compound  system  method  remark  isotropic hyperfine parameter a for ¹¹B [MHz]  dipolar hyperfine coupling T of ¹¹B (A∥ = a_iso + 2T) [MHz]
cubic BN  substitutional Mn impurity at the B site (Mn(B)), charge 0, spin 2, about D2d symmetry, nucleus: B with 4 N at 1.50 to 1.58 Å, 2.63 Å from the atom with the most spin, mean of 4 alike  HSE  the ground state is unsure; in a test radical the isotropic part was over 25% off the all-electron value  2.40  1.26